According to optB88-vdW//rev-vdW-DF2, β-MoB2 (remark: not checked against measurements) has a Gibbs free energy of formation at 200 °C (harmonic approximation) of -0.411 eV atom⁻¹, a Gibbs free energy of formation at 300 °C (harmonic approximation) of -0.411 eV atom⁻¹ and a Gibbs free energy of formation at 400 °C (harmonic approximation) of -0.411 eV atom⁻¹.

At the RPBE//rev-vdW-DF2 level, WB4 (space group P63/mmc) (remark: not checked against measurements) shows a Gibbs free energy of formation at 200 °C (harmonic approximation) of -0.239 eV atom⁻¹, a Gibbs free energy of formation at 300 °C (harmonic approximation) of -0.239 eV atom⁻¹ and a Gibbs free energy of formation at 400 °C (harmonic approximation) of -0.240 eV atom⁻¹.

At the RPBE//rev-vdW-DF2 level, α-Zr5Si4 (remark: not checked against measurements) shows a Gibbs free energy of formation at 200 °C (harmonic approximation) of -0.873 eV atom⁻¹, a Gibbs free energy of formation at 300 °C (harmonic approximation) of -0.868 eV atom⁻¹ and a Gibbs free energy of formation at 400 °C (harmonic approximation) of -0.864 eV atom⁻¹.

At the r²SCAN+rVV10//rev-vdW-DF2 level, Co2B (space group I4/mcm) (remark: not checked against measurements) shows a Gibbs free energy of formation at 200 °C (harmonic approximation) of -0.235 eV atom⁻¹, a Gibbs free energy of formation at 300 °C (harmonic approximation) of -0.238 eV atom⁻¹ and a Gibbs free energy of formation at 400 °C (harmonic approximation) of -0.240 eV atom⁻¹.

According to rev-vdW-DF2, NiP (space group Pbca) (remark: not checked against measurements) has a free energy of formation from the elements (solid Ni + black phosphorus) at 200 °C, harmonic approximation of -0.452 eV atom⁻¹, a free energy of formation from the elements (solid Ni + black phosphorus) at 300 °C, harmonic approximation of -0.452 eV atom⁻¹ and a free energy of formation from the elements (solid Ni + black phosphorus) at 400 °C, harmonic approximation of -0.451 eV atom⁻¹.

According to rev-vdW-DF2, ZrB12 (space group Fm-3m) (remark: not checked against measurements) has a Gibbs free energy of formation at 200 °C (harmonic approximation) of -0.242 eV atom⁻¹, a Gibbs free energy of formation at 300 °C (harmonic approximation) of -0.244 eV atom⁻¹ and a Gibbs free energy of formation at 400 °C (harmonic approximation) of -0.245 eV atom⁻¹.

According to optB88-vdW//rev-vdW-DF2, rhombohedral VI3 (remark: not checked against measurements; open d shells are described poorly without a U) has a Gibbs free energy of formation at 200 °C from solid V and I2 gas at 1 bar (harmonic approximation) of -0.564 eV atom⁻¹, a Gibbs free energy of formation at 300 °C from solid V and I2 gas at 1 bar (harmonic approximation) of -0.506 eV atom⁻¹ and a Gibbs free energy of formation at 400 °C from solid V and I2 gas at 1 bar (harmonic approximation) of -0.448 eV atom⁻¹.

According to r²SCAN+rVV10//rev-vdW-DF2, IrF3 (space group R-3c) (remark: not checked against measurements) has a Gibbs free energy of formation at 200 °C from solid Ir and F2 gas at 1 bar (harmonic approximation) of -1.226 eV atom⁻¹, a Gibbs free energy of formation at 300 °C from solid Ir and F2 gas at 1 bar (harmonic approximation) of -1.163 eV atom⁻¹ and a Gibbs free energy of formation at 400 °C from solid Ir and F2 gas at 1 bar (harmonic approximation) of -1.100 eV atom⁻¹.